1. single gas-phase pair of neutral Fe and Se atoms, energy: CM frame, scattering: classical, potential: repulsive part, state: lowest found: scalar-relativistic MP2 (remark: not checked against measurements; less sure, as one determinant describes the pair poorly; far from CCSD(T), as second order isn't enough) momentum-transport cross section for collisions at 100 eV 3.61 Å², momentum-transport cross section for collisions at 300 eV 2.31 Å², momentum-transport cross section for collisions at 1000 eV 1.24 Å²
2. a-In–Ga–Zn–O with cation ratio In:Ga:Zn = 2:1:2, O atom (bonded to 3 In and 1 Zn at 1.89 to 2.29 Å), quenched sample no. 1, free of defects: HSE06 on r²SCAN geometries (remark: such values missed their lab check; a learned potential made the glass; the sign means little, as η is near 1) ¹⁷O quadrupolar coupling constant C_Q -1.37 MHz
3. α-As2Se3, Br substituting for Se (BrSe), occupying 4e with 2 As neighbours at an average 2.43 Å: hybrid DFT (HSE06) (remark: this method missed its lab check) (+1/0) defect level above the top of the valence band 1.09 eV, (+1/0) defect level below the bottom of the conduction band 0.96 eV, (0/-1) defect level above the top of the valence band 1.38 eV, (0/-1) defect level below the bottom of the conduction band 0.68 eV
4. HNMe2 adsorbed on fluorinated rutile SnO2(110), with 4.7 terminal F and 4.7 bridging F per nm², molecular adsorption, coverage 0.78 nm⁻²: r²SCAN+rVV10 (remark: the gap nearly closes, so it's sensitive to the cell and method) net charge of the adsorbed species by Bader partitioning 0.73 e, vacuum level shift ΔE_vac due to adsorption -2.39 eV, absolute value of the Hirshfeld magnetic moment on the adsorbate 0.75 μB
5. gaseous SiMe3(nBu), name: butyltrimethylsilane: B2GP-PLYP-D3(BJ)//ωB97X-D3(BJ) (remark: not checked against measurements) vertical ionisation energy (VIE) 9.67 eV, adiabatic ionization energy 8.68 eV
6. Ru(0001) slab with an ordered (2×2) overlayer of O adatoms in threefold hcp positions (¼ monolayer), surface Ru atom (bonded to H, O and 9 Ru, and to B of the adsorbate; 1.0 Å below the adsorbate-free surface's top heavy atom; one of 2 alike) beside reacted B2H6 (split into B2H5 (on Ru) and H (on Ru)), at a coverage of 0.99/nm²: r²SCAN ΔSCF on r²SCAN+rVV10 geometries (remark: its lab check passed, but had no case like this; other products may be lower) binding energy E_b of the ruthenium 3d5/2 level with respect to the Fermi energy after calibration to one experimental line 280.28 eV, ΔBE(Ru 3d5/2) vs. the substrate peak 0.28 eV, Ru 3d5/2 initial-state shift vs. the substrate line 0.23 eV, final-state component of the Ru 3d5/2 CLS (referenced to the substrate line) 0.05 eV
7. a-In–Ga–Zn–O with cation ratio In:Ga:Zn = 2:2:1, O atom (bonded to 3 Ga at 1.84 to 1.96 Å), quenched sample no. 1, free of defects: r²SCAN with semicore states (remark: such values missed their lab check; a learned potential made the glass) ¹⁷O quadrupolar coupling constant C_Q 5.17 MHz
8. beta-SiC, Sc substituting for C (ScC), defect charge +3, off-center Sc resembling an interstitial next to a vacancy, scattering by free carriers excluded, 1e20 defects per cm³: HSE06 (partly with r²SCAN force constants) + T-matrix and Boltzmann transport (remark: the same calculation in r2SCAN missed its lab check on dopants that give free carriers; the defect's scattering is probably a little low; from a small supercell, whose images affect the defect strongly; rough, as an atom is too loosely held to be harmonic) average phonon-defect scattering rate at 2 THz due to force-constant changes only 5.4 ns⁻¹, average phonon-defect scattering rate at 3 THz due to force-constant changes only 3.6 ns⁻¹, average phonon-defect scattering rate at 4 THz due to force-constant changes only 9.8 ns⁻¹, average phonon-defect scattering rate at 6 THz due to force-constant changes only 110 ns⁻¹, average phonon-defect scattering rate at 8 THz due to force-constant changes only 230 ns⁻¹, average phonon-defect scattering rate at 12 THz due to force-constant changes only 180 ns⁻¹
9. wurtzite Al0.67Sc0.33N with In on 2.08% of the cation sites, stress-free, one quasi-random Al31Sc16InN48 cell: hybrid DFT (HSE06) (remark: the same calculation in r2SCAN+rVV10 missed its lab check) ε_∞ perpendicular to c 4.77, out-of-plane optical dielectric constant (parallel to c) 5.00
10. (-111) surface of monoclinic ZrO2, bare at first, after ligand exchange of 3.0 O per nm² at a ratio of 2 F per O, reaction O(surface) + F2(g) → 2 F(surface) + 1/2 O2(g), 1.33 nm² surface cell: rev-vdW-DF2//r²SCAN+rVV10 (remark: not checked against measurements) ΔE_r averaged over coverage from 0 to this value -5.07 eV
11. reaction Ru(Me-amd)2(CO)2* → Ru(Me-amd)(CO)2* + Me-amd* on Al-terminated RuAl(100), Me-amd: N,N'-dimethylacetamidinate: harmonic transition-state theory on rev-vdW-DF2 (remark: this method missed its lab check on barriers; the saddle is mainly another motion than the bond's breaking) log10 of the forward rate coefficient in s⁻¹ at 200 °C 1.9, log10 of the forward rate coefficient in s⁻¹ at 300 °C 3.8, log10 of the forward rate coefficient in s⁻¹ at 400 °C 5.1, log10(k_rev/s⁻¹) at 300 °C, per site at unit coverages -26.5, reactive sticking coefficient at 300 °C (log10) -0.1
12. gas-phase dissociative ionization e⁻ + Al(iPr)Cl2 → AlCl2 + iPr⁺ + 2 e⁻: r²SCAN-D4//ωB97X-D3(BJ) (remark: not checked against measurements) reaction threshold energy from thermochemistry at 0 K 10.21 eV
13. gaseous Rh(C4H6), name: (butadiene)rhodium: ωB97M-V//ωB97X-D3(BJ) (remark: a ground state's spin is unsure) contribution of rhodium 4d atomic orbitals to the molecular orbital holding the excess electron in the relaxed anion 63 %, contribution of carbon 2p atomic orbitals to the molecular orbital holding the excess electron in the relaxed anion 28 %, proportion of the added electron's orbital lying outside the occupied shells of the free atoms at the optimized anion geometry 6 %, √⟨r²⟩ of the excess-electron orbital at the anion's equilibrium structure 1.8 Å
14. a-InGaZnO4 obtained at a quenching rate of 270 K ps⁻¹, In atom (bonded to 6 O at 2.04 to 2.36 Å), quenched sample no. 5, free of defects: LAK on r²SCAN geometries (remark: such values missed their lab check, which had only other elements; a learned potential made the glass) nuclear quadrupole interaction constant C_Q(¹¹⁵In) -146 MHz
15. the gas-phase dissociative ionization e⁻ + AsMe2(iPr) → AsMe2 + iPr⁺ + 2 e⁻: B2GP-PLYP-D3(BJ)//ωB97X-D3(BJ) (remark: not checked against measurements) reaction threshold energy from thermochemistry at 0 K 9.83 eV
16. interstitial H near Si3N4 on polar Al0.25Ga0.75N faces, 1.7 Å into the amorphous Si3N4 from interface 1, the metal face, (0001), of Al0.25Ga0.75N against Si3N4, bonded to 1 N at charge +1, bonded to 1 Ga at charge -1, Fermi level at the VBM of Al0.25Ga0.75N, against H2 molecules: DFT (r2SCAN) (remark: one site in one model; the defect moves or rebonds away from this site; not checked against measurements) formation energy (q = +1) -2.16 eV